Computed values

- a-HfO2 (6.7 OH/nm²), O atom (bonded to C, and to Hf of the surface; accepting an H bond from O) of intact adsorbed HCHO, coverage 0.84 per nm²: PBEsol ΔSCF on r2SCAN+rVV10 geometries (remark: its lab check passed, but had no case like this; one small patch, and a learned potential made the glass; at best metastable, as a reacted form is lower; a bond of the surface opens) O 1s BE (vs. E_vac of the adsorbate-free surface, one-point calibration to experiment) 536.17 eV, O 1s core-level shift with respect to the substrate line 1.66 eV
- α-cristobalite SiO2(101) with 4.9 Q³ silanols/nm², O atom (in C3H9O4Si; bonded to C and Si; accepting an H bond from O) of the adsorbed product of the step O-SiHMe(OEt)* + O3 → O-SiH(OEt)(OOOMe)* (earlier: SiHMe(OEt)2 binds at O-H and loses OEt as EtOH), coverage 0.61 per nm²: r2SCAN ΔSCF on r2SCAN+rVV10 geometries (remark: its lab check passed, but had no case like this; the product may have lower forms) O 1s BE (vs. E_vac of the adsorbate-free surface, one-point calibration to experiment) 538.15 eV, O 1s core-level shift with respect to the substrate line 0.17 eV, initial-state contribution to the substrate-referenced oxygen 1s binding-energy shift 0.28 eV, O 1s final-state shift vs. the substrate line -0.11 eV
- clean Cu(100), O atom (bonded to 2 H, and to Cu of the surface) of intact adsorbed H2O, coverage 0.99 per nm²: r2SCAN ΔSCF on r2SCAN+rVV10 geometries EB(O 1s) (EF = 0, calibrated to one experimental line) 533.38 eV